Simulation summary

| crystal | symmetry | system | method | result |
|---|---|---|---|---|
| trigonal BiF3 | - | (0001) facet, 3.6 Å film | r2SCAN | ionization potential (IP) 8.46 eV |
| Ag4Zn2Ga5 | C2/m, no. 12 | (001) facet, 18.9 Å film | BEEF-vdW | N(E) within ~0.2 eV of E_F 0.344 states/eV per atom |
| Cs2NbBr2I4 | I4/mmm, no. 139 | neutral V_Nb defect, 36-atom cell, from the pure elements | r2SCAN | formation energy E_f 4.25 eV |
| CaAg2SnS4 | I-42m, no. 121 | (100) facet, 9.2 Å film | PBEsol | ionization potential (IP) 5.51 eV |